DFT results

amorphous Si3N4 with 4.3 F and 4.3 NH per nm², surface F atom (bonded to Si; 0.9 Å below the surface's top heavy atom; one of 5 alike) / PBEsol ΔSCF on r²SCAN+rVV10 geometries (remark: its lab check passed, but had no case like this; one small patch, and a learned potential made the glass; the surface is metastable, as it has a lower form) / EB(F 1s) (E_vac = 0, calibrated to one experimental line): 691.50 eV
4H-SiC(0001) with a monolayer of OH (one on each top Si site), F atom (bonded to B; accepting an H bond from O; one of 2 alike) of intact adsorbed BF3, coverage = 1.02/nm2 / HSE06 ΔSCF on r²SCAN+rVV10 geometries (remark: its lab check passed, but had no case like this; an idealized termination) / F 1s core-electron binding energy (CEBE) from the adsorbate-free substrate's vacuum level on a scale anchored to one measured line: 691.11 eV
clean C54 TiSi₂(001) surface, F atom (bonded to W; F-W 1.95 Å; one of 2 alike) of intact adsorbed WF6, coverage = 0.64/nm2 / r²SCAN ΔSCF on r²SCAN+rVV10 geometries (remark: its lab check passed, but had no case like this; the thin slab distorts; the surface is metastable, as it has a lower form; at best metastable, as a reacted form is lower) / BE(F 1s) relative to the Fermi edge with single-line experimental calibration: 683.41 eV
surface-hydroxylated (0001) α-Al₂O₃ (areal density of bridging OH = 15.3 nm⁻²), F atom (bonded to Ta; accepting an H bond from O; one of 5 alike) of intact adsorbed TaF5, coverage = 0.73/nm2 / r²SCAN ΔSCF on r²SCAN+rVV10 geometries (remark: its lab check passed, but had no case like this; a bond of the surface opens) / F 1s core-electron binding energy (CEBE) from the adsorbate-free substrate's vacuum level on a scale anchored to one measured line: 690.22 eV
bare NiAl(110) surface, F atom (bonded to Ti) of intact adsorbed TiF4, coverage = 1.08/nm2 / RPBE ΔSCF on r²SCAN+rVV10 geometries (remark: its lab check passed, but had no case like this) / BE(F 1s) relative to the Fermi edge with single-line experimental calibration: 684.22 eV
distorted, bare (100) slab of cubic TaN, F atom (bonded to Ta of the surface; one of 3 alike) of reacted ClF3 (split into Cl (on Ta) and 3 × F (on Ta)), coverage = 0.65/nm2 / PBEsol ΔSCF on r²SCAN+rVV10 geometries (remark: its lab check passed, but had no case like this; the thin slab distorts; the surface is metastable, as it has a lower form; the slab is probably too thin, so it may be 0.4 eV off; other products may be lower) / BE(F 1s) relative to the Fermi edge with single-line experimental calibration: 684.23 eV
TiN(111), with a full layer of F in the places of the next N, surface F atom (bonded to 3 Ti; level with the surface's top heavy atom; one of 12 alike) / RPBE ΔSCF on r²SCAN+rVV10 geometries (remark: its lab check passed, but had no case like this; an idealized termination) / BE(F 1s) relative to the Fermi edge with single-line experimental calibration: 685.79 eV
nitrided SiO₂/Si(001), added F atom (bonded to 1 Si at 1.58 Å; 5.1 Å into the amorphous SiO2 from the interface) at a Si dangling bond (backed by three O) with added F (charge 0; 5.6 Å into the amorphous SiO2 from the interface) in a stack / r²SCAN ΔSCF on HSE06 geometries (remark: atoms' shifts narrowly missed their lab check; one small model of the interface) / E_VBM(Si) − ECL(F 1s), calibrated to one experimental line: 686.67 eV